DFT results

amorphous In-Ga-Zn oxide (In:Ga:Zn = 1:4:1), O atom (bonded to 1 In, 1 Ga and 1 Zn; 3.28 Å from the defect) at an O vacancy (charge +2; the missing O was bonded to 1 In and 2 Ga; nearest metals Ga at 2.6 Å, In at 2.6 Å, Ga at 2.8 Å, Ga at 3.0 Å and Ga at 3.2 Å) by r²SCAN (remark: such values missed their lab check; a learned potential made the glass) -> nuclear quadrupole coupling constant C_Q of ¹⁷O 5.73 MHz, EFG tensor asymmetry 0.46
an adlayer of Al(CH3) on Ir(100), 1.19 nm² cell by rev-vdW-DF2 -> work function at a coverage of 0.8 per nm² 5.56 eV, average Bader charge per adsorbate at a coverage of 0.8 nm⁻² 1.38 e, work function at a coverage of 6.7 per nm² 5.10 eV, average Bader charge per adsorbate at a coverage of 6.7 nm⁻² 1.35 e, work function at a coverage of 8.4 per nm² 5.03 eV, average Bader charge per adsorbate at a coverage of 8.4 nm⁻² 1.36 e
second intermediate in the aqueous cleavage of the Sc-O bond of Sc(OH)2(H2O)-OSi(OH)3 (a cluster model of a silicate of Sc) by H2O2 (keeping its O-O bond), 3 further explicit waters, etchant at 1 mol/L, a path on which the metal first binds the new group; at this point: with the bond whole and a new group other than water on the metal by ωB97M-V/SMD//B3LYP-D4 -> WBI of the Sc–O bond to the leaving group 0.53, IAO atomic charge at the Sc centre 1.34 e, IAO charge on the leaving O -1.00 e
amorphous multicomponent oxide with In, Ga and Zn cations in a mole ratio of 3:1:2, In atom (bonded to 6 O; 3.75 Å from the defect) at interstitial H (charge -1; as H on metal; nearest metals Zn at 1.7 Å, In at 1.9 Å, In at 2.2 Å, In at 2.8 Å and In at 3.2 Å) by HSE06 on r²SCAN geometries (remark: such values missed their lab check, which had only other elements; a learned potential made the glass; usually not the lowest form at this charge) -> ¹¹⁵In quadrupole coupling C_Q (eQV_zz/h) -215 MHz
HfO₂ with an amorphous structure, reaction Hf-O + H2S → Hf-SH + H-O of one molecule with one Hf-O bond, at one 2.48 Å bond picked as typical, with the attacked Hf bonded to 7 O, and the leaving O to 3 Hf at angles of 96° and 138° to the bond by PBE0-D3(BJ) on r²SCAN+rVV10 geometries (remark: a learned potential made the glass) -> calculated zone-centre energy gap of the cell prior to the molecule's arrival 6.11 eV
isolated Ni adatom at the B-type step (triangular microfacet) on Pd(111) by RPBE (remark: the same calculation in r2SCAN+rVV10 missed its lab check on barriers; the slab's magnetism may be an artefact) -> migration barrier on the upper terrace, by hopping 0.144 eV, step-edge diffusion barrier (hopping along the step's foot) 0.330 eV, energy barrier for an adatom at the upper step edge to hop down to the lower terrace 0.630 eV, ΔEES for the hopping mechanism, ETS(descent) − ETS(terrace) 0.503 eV, interlayer diffusion barrier by the exchange (push-out) mechanism, from the upper step edge 0.205 eV, EES (exchange), descent saddle relative to terrace saddle 0.078 eV
Nb (space group Im-3m), nitrogen atoms inserted at random interstitial positions, 6.0 per 100 lattice sites, atoms at rest, averaged over directions by LDA + Kubo-Greenwood on PBEsol geometries (remark: not checked against measurements) -> residual (zero-temperature) resistivity 26.6 μΩ-cm, residual electrical resistivity normalized by defect concentration 4.4 μΩ cm per % of sites
Be-substituted wurtzite ZnO (8.33% cation-site substitution), (0001) film at -1% biaxial strain, one quasi-random Zn44Be4O48 cell, uniform polarization reversal through the layered hexagonal structure by r²SCAN+rVV10 (remark: not checked against measurements) -> polarization switching barrier 292.8 meV per formula unit, reaction energy of polarization switching, E_final − E_initial, without dopant rearrangement 0.0 meV per formula unit, switched charge density along c divided by two (Ps) 92.3 μC/cm²
the gas-phase addition WO2Cl2 + SiH3N(CH3)2 → WO(N(CH3)2)(SiH3O)Cl2 by PW6B95-D3(BJ)//ωB97X-D3(BJ) (remark: not checked against measurements) -> activation enthalpy at 298 K relative to the separated reactants on the singlet surface -19.6 kJ mol⁻¹
ligand-exchange intermediate for HfF₄(g) + Ga(CH₃)₃(g) → Hf(CH₃)F₃(g) + Ga(CH₃)₂F(g), singlet, with both the old and the new bonds by PBE0-D3(BJ)//ωB97X-D3(BJ) (remark: not checked against measurements) -> enthalpy at 298 K with respect to the infinitely separated reactants -38.3 kJ mol⁻¹
clean (110) facet of RuAl, ordered monolayer of the carboxylic acid C5H10O2 (R-COOH → RCOO* + ½ H2, R = butyl), 3.99 molecules per nm², 1 per cell by BEEF-vdW on rev-vdW-DF2 geometries (remark: this kind of calculation missed its lab check; r2SCAN+rVV10's magnetism here may be an artefact; such changes were mostly too negative) -> ΔWF upon coating -0.96 eV
fluorinated rutile SnO2(110), with 9.3 F per nm², reaction Sn(tfac)* + 3 F* → Sn vacancy + SnF3(tfac)(g) (tfac = trifluoroacetylacetonate) at a top Sn atom (originally bonded to 5 O and 1 F), 1.29 nm² cell by RPBE//r²SCAN+rVV10 (remark: not checked against measurements; sensitive to the slab's thickness) -> desorption energy (E_des) of the etch product 1.30 eV